First-principles data

At the RPBE level, O at the Σ9 (221)[1-10] symmetric tilt grain boundary in fcc Cu (one solute atom per 0.77 nm²) (remark: only its sign in r2SCAN was checked against measurements) shows a Rice-Wang change in work of separation per solute atom, solute left in its as-cleaved position (negative if embrittling) of -1.01 eV.

According to r2SCAN, sulfur substituted for silicon at the coincidence interface between silicon-terminated CoSi₂(111) and nitrogen-terminated WC-structured TaN(0001) (areal solute density 1/0.86 nm⁻², commensurate 7:12 surface cells, θ = 10.9°, ε(TaN) = -2.2%, -2.2%) (remark: this method missed its lab check; an idealized interface, with no sites tried inside the TaN; a lower structure may exist; the clean interface may be only metastable; the conductor would break within itself first; the fracture surfaces are metastable) has a ΔW_sep per solute atom (Rice-Wang), solute on the CoSi₂ fracture surface, negative for embrittlement of -1.37 eV and a change in Griffith work of interfacial separation due to the solute, per unit area, solute on the CoSi₂ free surface after cleavage of -0.26 J m-2.

At the PBEsol level, Ag substituting for Ru at the Σ3 (112)[1-10] symmetric tilt grain boundary in RuAl with the CsCl structure (one impurity atom per 0.87 nm²) (remark: not checked against measurements) shows a Rice-Wang ΔW_sep per solute, most favorable free-surface site on either side of the fracture (< 0 embrittling) of -1.43 eV.

According to RPBE, interstitial H at the coincidence interface of B20 CoSi(001) with Ru(0001) (solute coverage 1 atom per 0.96 nm², 5:15 coincidence cell, 11.6° rotation, Ru strained 2.5% and -1.4%) (remark: the same calculation in r2SCAN missed its lab check; an idealized interface, with no sites tried inside the Ru; the interface was relaxed in a higher electronic state; the host has moments that may be an artifact; the conductor would break within itself first) has a ΔW_sep per solute atom (Rice-Wang), solute on the CoSi fracture surface, negative for embrittlement of -0.36 eV.

According to RPBE, Ir (fcc) sigma-9 (221)[1-10] symmetric tilt boundary containing H (one impurity atom per 0.89 nm²) (remark: only its sign in r2SCAN was checked against measurements) has a Rice-Wang ΔW_sep per solute, most favorable free-surface site on either side of the fracture (< 0 embrittling) of -0.78 eV.

According to RPBE, Cl substituting for Al at the coincidence interface of IrAl(110) with Ta-terminated WC-type TaN(0001) (one solute atom per 1.14 nm², matched at 9:16 surface cells, rotated by 5.9°, TaN strained by -0.4% and -4.2%) (remark: the same calculation in r2SCAN missed its lab check; an idealized interface, with no sites tried inside the TaN; the conductor would break within itself first) has a ΔW_sep per solute atom (Rice-Wang), solute on the TaN fracture surface, negative for embrittlement of -3.26 eV.

At the r2SCAN level, B at the coincidence boundary between Mo (110) and Ru (0001) (solute coverage 1 atom per 1.05 nm², 15:16 coincidence cell, 24.7° rotation, Ru strained 3% and 0.9%) (remark: this method missed its lab check; an idealized interface, with no sites tried inside the Ru) shows a Δ(2γ_int) per solute atom in the Rice-Wang model, solute on the Ru fracture surface (negative = embrittling) of -0.11 eV and a change in the Griffith work of interfacial separation due to the solute (solute on the Ru fracture surface) of -0.02 J m-2.

According to r2SCAN, P at the coincidence-site-lattice interface Ru(0001)/β-Si₃N₄(0001) (areal solute density 1/1.58 nm⁻², commensurate 25:3 surface cells, θ = 30°, ε(Si₃N₄) = 2.6%, 2.6%) (remark: this method missed its lab check; an idealized interface, with no sites tried inside the Si3N4) has a Δ(2γ_int) per solute atom in the Rice-Wang model, solute on the Ru fracture surface (negative = embrittling) of -0.65 eV and a change in the Griffith work of interfacial separation due to the solute (solute on the Ru fracture surface) of -0.07 J m-2.

According to r2SCAN, S substituting for Sc at the coincidence interface of Al3Sc(111) with N-terminated WC-type TaN(0001) (one solute atom per 0.87 nm², matched at 1:4 surface cells, rotated by 0°, TaN strained by -1.6% and -1.6%) (remark: this method missed its lab check; an idealized interface, with no sites tried inside the TaN; the conductor would break within itself first; the fracture surfaces are metastable) has a ΔW_sep per solute atom (Rice-Wang), solute on the Al₃Sc fracture surface, negative for embrittlement of -1.22 eV and a change in Griffith work of interfacial separation due to the solute, per unit area, solute on the Al₃Sc free surface after cleavage of -0.23 J m-2.

At the r2SCAN level, Cl substituting for Si at the coincidence interface of tetragonal WSi2(110) with Ta-terminated WC-type TaN(0001) (one solute atom per 0.71 nm², matched at 4:9 surface cells, rotated by 0.2°, TaN strained by 3.1% and 2.3%) (remark: this method missed its lab check; an idealized interface, with no sites tried inside the TaN; the host has moments that may be an artifact; the conductor would break within itself first) shows a ΔW_sep per solute atom (Rice-Wang), solute on the TaN fracture surface, negative for embrittlement of -5.17 eV and a change in Griffith work of interfacial separation due to the solute, per unit area, solute on the TaN free surface after cleavage of -1.17 J m-2.

According to r2SCAN, interstitial carbon at the coincidence boundary between CoAl(110) and the Si-terminated (111) surface of 3C-SiC (areal solute density 1/0.90 nm⁻², commensurate 8:11 surface cells, θ = 12.4°, ε(SiC) = 3.1%, -3.3%) (remark: this method missed its lab check; an idealized interface, with no sites tried inside the SiC; the host has moments that may be an artifact; may not be fully relaxed; the interface was relaxed in a higher electronic state) has a ΔW_sep per solute atom (Rice-Wang), solute on the CoAl fracture surface, negative for embrittlement of -0.18 eV and a change in Griffith work of interfacial separation due to the solute, per unit area, solute on the CoAl free surface after cleavage of -0.03 J m-2.

At the RPBE level, interstitial N at the metastable form of the coincidence interface of C54 TiSi2(001) with N-terminated wurtzite AlN(000-1) (one solute atom per 0.79 nm², matched at 4:9 surface cells, rotated by 0.1°, AlN strained by 2.5% and 1.9%, with a the shortest axis and c the longest) (remark: the same calculation in r2SCAN missed its lab check; an idealized interface, with no sites tried inside the AlN; the clean interface may be only metastable; the conductor would break within itself first) shows a ΔW_sep per solute atom (Rice-Wang), solute on the TiSi₂ fracture surface, negative for embrittlement of 0.14 eV.

At the RPBE level, Si at the Σ3 (111)[1-10] symmetric tilt grain boundary in bcc W (one solute atom per 0.70 nm²) (remark: only its sign in r2SCAN was checked against measurements) shows a Rice-Wang change in work of separation per solute atom, solute left in its as-cleaved position (negative if embrittling) of -0.51 eV.

According to PBEsol, the Cl-doped (10-11)[1-210] symmetric tilt GB in hcp Ru (one impurity atom per 0.66 nm²) (remark: only its sign in r2SCAN was checked against measurements) has a Rice-Wang ΔW_sep per solute, most favorable free-surface site on either side of the fracture (< 0 embrittling) of -5.60 eV.

According to RPBE, interstitial B at the (103)[010] symmetric tilt grain boundary in C11b MoSi2 (one solute atom per 0.99 nm²) (remark: not checked against measurements) has a Rice-Wang ΔW_sep per solute, most favorable free-surface site on either side of the fracture (< 0 embrittling) of -1.43 eV.

At the PBEsol level, interstitial C at the Σ11 (113)[1-10] symmetric tilt grain boundary in L12 Al3Sc (one impurity atom per 1.11 nm²) (remark: not checked against measurements) shows a Rice-Wang ΔW_sep per solute, most favorable free-surface site on either side of the fracture (< 0 embrittling) of -0.28 eV.

At the r2SCAN level, Cl substituting for Co at the coincidence interface of B20 CoSi(001) with Ta-terminated WC-type TaN(0001) (areal solute density 1/1.54 nm⁻², commensurate 8:21 surface cells, θ = 0°, ε(TaN) = -0.5%, -1.5%) (remark: this method missed its lab check; an idealized interface, with no sites tried inside the TaN; the host has moments that may be an artifact; the interface was relaxed in a higher electronic state; the conductor would break within itself first) shows a ΔW_sep per solute atom (Rice-Wang), solute on the CoSi fracture surface, negative for embrittlement of -4.66 eV and a change in Griffith work of interfacial separation due to the solute, per unit area, solute on the CoSi free surface after cleavage of -0.49 J m-2.

According to RPBE, the Σ5 (310)[001] symmetric tilt grain boundary in CsCl-type RhAl containing interstitial F (one impurity atom per 0.84 nm²) (remark: not checked against measurements) has a Rice-Wang ΔW_sep per solute, most favorable free-surface site on either side of the fracture (< 0 embrittling) of -2.48 eV.

At the PBEsol level, MnP-type NiSi with Co substituted on Ni sites at the (110) twin boundary (one impurity atom per 0.68 nm²) (remark: not checked against measurements; the fracture surfaces are metastable) shows a Rice-Wang change in work of separation per solute atom, solute left in its as-cleaved position (negative if embrittling) of 0.49 eV.

At the RPBE level, Sn at the coincidence boundary between Cu (111) and Ru (0001) (solute coverage 1 atom per 0.72 nm², 13:12 coincidence cell, 16.1° rotation, Ru strained -2.7% and -2.7%) (remark: the same calculation in r2SCAN missed its lab check; an idealized interface, with no sites tried inside the Ru; the conductor would break within itself first) shows a Δ(2γ_int) per solute atom in the Rice-Wang model, solute on the Cu fracture surface (negative = embrittling) of -0.71 eV.

According to RPBE+D4, Cl at the coincidence interface of Ir(111) with two sheets of graphene (one solute atom per 0.83 nm², matched at 13:16 surface cells, rotated by 13.9°, graphene strained by -0.5% and -0.5%) (remark: the same calculation in r2SCAN missed its lab check; an idealized interface, with no sites tried inside the graphene) has a Δ(2γ_int) per solute atom in the Rice-Wang model, solute on the Ir fracture surface (negative = embrittling) of -1.87 eV.

According to PBEsol, Si substituting for Al at the coincidence interface of NiAl(110) with Si-terminated 3C-SiC(111) (areal solute density 1/1.16 nm⁻², commensurate 10:14 surface cells, θ = 10.9°, ε(SiC) = 1.4%, -0.6%) (remark: the same calculation in r2SCAN missed its lab check; an idealized interface, with no sites tried inside the SiC) has a ΔW_sep per solute atom (Rice-Wang), solute on the NiAl fracture surface, negative for embrittlement of 0.22 eV.

According to RPBE, P substituting for Si at the coherent interface of C54 TiSi2(001) with O-terminated α-quartz SiO2(0001) (one solute atom per 0.59 nm², matched at 1:1 surface cells, rotated by 0.1°, SiO2 strained by -2.9% and -3.4%, with a the shortest axis and c the longest) (remark: the same calculation in r2SCAN missed its lab check; an idealized interface, with no sites tried inside the SiO2; the conductor would break within itself first; the fracture surfaces are metastable; the bare oxygen-rich face may have a lower form) has a ΔW_sep per solute atom (Rice-Wang), solute on the TiSi₂ fracture surface, negative for embrittlement of -0.34 eV.

According to PBEsol, S substituting for Si at the coincidence interface of Si-terminated CoSi2(111) with N-terminated wurtzite AlN(000-1) (areal solute density 1/1.10 nm⁻², commensurate 9:13 surface cells, θ = 13.9°, ε(AlN) = 0.7%, 0.7%) (remark: the same calculation in r2SCAN missed its lab check; an idealized interface, with no sites tried inside the AlN; the conductor would break within itself first) has a ΔW_sep per solute atom (Rice-Wang), solute on the CoSi₂ fracture surface, negative for embrittlement of -1.57 eV.